Calculated properties

Pt2RhP6 (Pbca, No. 61), slab: large / DFT (r2SCAN) (remark: +0.02 eV and −0.08 eV on other faces) / difference in adsorption energies (H minus S) at the r²SCAN level -0.35 eV